DFT results

surface-hydroxylated m-HfO$_2$(-111) (2.3 OH_t and 2.3 OH_br per nm²), C atom (in C2H6Al; bonded to 3 H and Al, and to Hf of the surface) of the adsorbed product of the step O-H* + AlMe3 → O-AlMe2* + CH4, adsorbate coverage of 0.76 per nm²
functional: r2SCAN+rVV10
remark: the product may have lower forms
length of the shortest carbon–hydrogen bond: 1.09 Å
longest C-H bond distance: 1.10 Å
bond length d(C-Al): 2.02 Å
interatomic distance of the C-Hf bond (adsorbate to substrate): 2.85 Å
perpendicular height above the outermost heavy atom of the adsorbate-free substrate: 1.2 Å